The band of the Si-O stretch of OH bonded to Si (mixed with the motion of the slab's own bonds; the higher in wavenumber of 2 such; one mode per cell) at the reacting site after the step O-SiH2I* + H2O → O-SiH2(OH)* + HI (earlier: SiH2I2 binds at O-H and loses I as HI) on (101)-oriented alpha-cristobalite SiO2 with 4.9 Q3 Si-OH surface sites per nm² (cell area 1.6 nm²) was studied in PBEsol (remark: not checked against measurements; the product may have lower forms; rough, from few k-points), where its IR band intensity per simulation cell (sum over both field directions parallel to the surface) equals 47 km/mol. Within PBEsol, the band of the antisymmetric deformation of CH3 bonded to C (mixed with the scissor of CH2 bonded to C and N; antisymmetric deformation of CH3 bonded to N; 7 modes per cell) at the reacting site after the step O-H* + Hf(NEtMe)4 → O-Hf(NEtMe)3* + HNEtMe on OH/H-terminated Si(100)-(2×1) (one of each per dimer, all OH on the same side of the dimer row) (cell area 1.2 nm²) (remark: not checked against measurements; the product may have lower forms; rough, from few k-points) is found to have an IR band intensity per simulation cell (sum over both field directions parallel to the surface) of 61 km/mol. The band of the rock of CH3 bonded to O (mixed with the bend of NH bonded to two Si; 7 modes per cell) at the reacting site after the step N-H* + Hf(OMe)4 → N-Hf(OMe)3* + MeOH on β-Si3N4(0001) with 6.0 NH2 and 6.0 NH per nm² (1.5 nm² cell) was studied in PBEsol (remark: not checked against measurements; the product may have lower forms; rough, from few k-points), where its IR band intensity per simulation cell (sum over both field directions parallel to the surface) equals 480 km/mol.